- SrSbO2Cl(100) surface [Cmcm, orthorhombic], t_film = 11.3 Å: vdW-DF2 ionisation energy 6.36 eV
- Ga2InN2As [P3m1, trigonal], neutral v_N center (next to 4 Ga), 48-atom cell, μi = μi(pure element): GGA-PBEsol (remark: doubtful) formation energy 0.83 eV
- PdTa2S6 [C2/m, monoclinic], Ru_Ta center, 1 of 6 replaced: r2SCAN+D3(BJ) density of states within about 0.4 eV of the Fermi energy 0.172 states/eV per atom
- orthorhombic V2O5 [Pmmn, orthorhombic], Mn_V center, 1 of 8 replaced: r²SCAN substitution energy E_sub 3.90 eV
- D022 Pd3Nb, Pb_Nb center, 1 of 9 replaced: r2SCAN-L density of states within about 0.4 eV of the Fermi energy 0.511 states/eV per atom
- CuNbSe2(11-20) surface [P63mc, hexagonal], t_film = 5.3 Å: HSE06 calculated band gap 0.00 eV
- USb2O6 [C2/m, monoclinic]: r2SCAN+D3(BJ) (remark: doubtful: the result may have an error that comes from the set-up or the analysis) effective mass of electrons 6.99 m_0
- BaHfAs2 [R-3m], (11-20) surface, 6.0 Å film: r2SCAN+SOC E_vac − EF 3.36 eV